H2O(ads) → OH(ads) + H(ads) on Mo(110) at a Br precoverage of 6.2 nm⁻², supercell area of 1.12 nm² by harmonic transition-state theory on RPBE//rev-vdW-DF2 → log10 of the forward rate constant in s⁻¹ (200 °C) 6.8, log10 of the forward rate constant in s⁻¹ (300 °C) 7.8, log10 of the forward rate constant in s⁻¹ (400 °C) 8.5, log10 of the backward rate constant in s⁻¹ (300 °C, per site at unit coverages) -0.4
HBr* → Br* + H* on Si-terminated tetragonal MoSi2(112) by harmonic transition-state theory on rev-vdW-DF2 (remark: this method missed its lab check on barriers) → log10 of the forward rate constant in s⁻¹ (200 °C) 12.1, log10 of the forward rate constant in s⁻¹ (300 °C) 12.1, log10 of the forward rate constant in s⁻¹ (400 °C) 12.0, log10 of the backward rate constant in s⁻¹ (300 °C, per site at unit coverages) -2.5, log10 of the reaction probability per collision from the gas (300 °C) -0.2